When the reaction Ru(CH2CHCHCH2)(PhEt)* → Ru(cyclo[C(CH2CH2)CHCHCHCHCH])(CH2CHCHCH2)* + H* on Ru(10-15) (PhEt: ethylbenzene) is calculated with RPBE//rev-vdW-DF2 (remark: this method puts whole depositions too far uphill; a bond is so stretched that an adsorbate may be little more than its pieces), the reaction energy (each species adsorbed separately) is -1.01 eV. We ran RPBE//rev-vdW-DF2 on the reaction MoOI3* → MoOI2* + I* on Mo(110) (remark: this method puts whole depositions too far uphill) and found that its reaction energy (each species adsorbed separately) is -0.32 eV.